Calculated properties

SOGGA predicts that a Ni dopant on a Zn site (Ni_Zn) (8-fold site) in tetragonal Pd4Zn2SnGe (P4/mmm, no. 123) (1/8 substitution) (remark: doubtful: it includes the strain energy of another functional's geometry) has a substitution energy E_sub of 0.7 eV.

r²SCAN+rVV10 gives a N dopant on a S site (N_S) (site 6 of 8) in monoclinic Mo2VReS8 (Cm, no. 8) (1/16 substitution) a substitution energy E_sub of 0.9 eV.

PBEsol gives a Ca dopant on a Sr site (Ca_Sr) (18-fold site) in monoclinic Sr3Ag9In2 (C2/m, no. 12) (1/6 substitution) a substitution energy E_sub of 0.3 eV.

optB86b-vdW gives P substituting for S (site 3 of 3) in Hf2PtS6 (P-3m1) (1 in 24) (remark: doubtful: it includes the strain energy of another functional's geometry) a substitution energy E_sub of 2.7 eV.

r2SCAN gives Nb substituting for V (next to 4 Pt and 10 V) in V7Pt (I4/mmm) (1 in 28) a substitution energy E_sub of 0.2 eV.

r2SCAN predicts that a P dopant on a Se site (P_Se) (next to 2 Cd, 1 Hg and 1 Zn) in orthorhombic Cd3Hg3Zn2Se8 (Cmm2, no. 35) (1/16 substitution) has a substitution energy E_sub of 1.9 eV.

HSE06 predicts that Sc substituting for Y (16-fold site) in Y3Cu7Zn2 (C2/m) (1 in 9) (remark: doubtful: it includes the strain energy of another functional's geometry) has a substitution energy E_sub of -0.1 eV.

r2SCAN predicts that a Se dopant on a S site (Se_S) (site 3 of 4) in triclinic Cd5HgS4Te2 (P1, no. 1) (1/16 substitution) has a substitution energy E_sub of 0.1 eV.

PBEsol predicts that Rb substituting for K (site 1 of 2) in KSe (P-62m) (1 in 18) has a substitution energy E_sub of 0.1 eV.

PBEsol predicts that Cd substituting for Ti in Ti3AlC (R-3m) (1 in 21) has a substitution energy E_sub of 2.7 eV.

PBEsol gives an Al dopant on a Zn site (Al_Zn) in monoclinic La2PdZn (P21/m, no. 11) (1/8 substitution) a substitution energy E_sub of 0.0 eV.

LDA gives a Cl dopant on a S site (Cl_S) (site 6 of 7) in monoclinic TiMo3S7Se (Pm, no. 6) (1/28 substitution) (remark: doubtful: it includes the strain energy of another functional's geometry) a substitution energy E_sub of -1.0 eV.

r²SCAN+D3(BJ) gives a Rb dopant on a Sr site (Rb_Sr) (4-fold site) in orthorhombic SrHfO3 (Cmcm, no. 63) (1/8 substitution) (remark: doubtful: it includes the strain energy of another functional's geometry) a substitution energy E_sub of 5.1 eV.

MACE-MPA-0 (machine-learned potential) predicts that an In dopant on a Pd site (In_Pd) in monoclinic Pd2NiTe4 (C2/m, no. 12) (1/8 substitution) has a substitution energy E_sub of 0.8 eV.

r2SCAN gives an Ir dopant on a Pt site (Ir_Pt) (site 5 of 6) in monoclinic Pt6Pd4Si5 (C2, no. 5) (1/12 substitution) a substitution energy E_sub of -0.1 eV.

MACE-MPA-0 (machine-learned potential) gives Pd on a lattice site (Pd_Au) (site 2 of 2) in monoclinic Au (C2/m, no. 12) (1/27 substitution) a substitution energy E_sub of -0.3 eV.

r²SCAN+SOC predicts that a Cd dopant on an In site (Cd_In) in trigonal Y6RuIn2 (P31m, no. 157) (1/6 substitution) (remark: doubtful: it includes the strain energy of another functional's geometry) has a substitution energy E_sub of 0.7 eV.

r2SCAN predicts that a Sb dopant on a Bi site (Sb_Bi) (site 1 of 2) in hexagonal Ni2InBi (P-6m2, no. 187) (1/9 substitution) has a substitution energy E_sub of -0.7 eV.

PBEsol predicts that V substituting for Ti in Gd2Ti2O7 (Fd-3m) (1 in 8) has a substitution energy E_sub of 2.5 eV.

LDA predicts that a Zn dopant on a Pd site (Zn_Pd) (12-fold site) in tetragonal Pd5InGe (P4/mmm, no. 123) (1/20 substitution) (remark: doubtful: it includes the strain energy of another functional's geometry) has a substitution energy E_sub of -0.3 eV.

HSE06 predicts that a Sc dopant on a Ta site (Sc_Ta) in monoclinic ZrTaIr2Si2 (P21/m, no. 11) (1/4 substitution) (remark: doubtful: it includes the strain energy of another functional's geometry) has a substitution energy E_sub of -0.9 eV.

HSE06 predicts that a Co dopant on a Cu site (Co_Cu) in monoclinic Y2CuTe (P21/m, no. 11) (1/8 substitution) (remark: doubtful: it includes the strain energy of another functional's geometry) has a substitution energy E_sub of 0.7 eV.

PBEsol gives an Al dopant on a Sn site (Al_Sn) (next to 1 Ag and 5 Sb) in orthorhombic AgSn5Sb4 (Fmmm, no. 69) (1/15 substitution) a substitution energy E_sub of 0.2 eV.

MACE-MPA-0 (machine-learned potential) gives a Zn dopant on a Nb site (Zn_Nb) (7-fold site) in tetragonal Nb5Se4 (I4/m, no. 87) (1/15 substitution) a substitution energy E_sub of 1.4 eV.